Computed values

* Ga4AlSb4As in I-4m2: GGA-PBEsol (remark: without LO-TO splitting) maximum zone-center phonon frequency (no LO-TO splitting) 335 cm⁻¹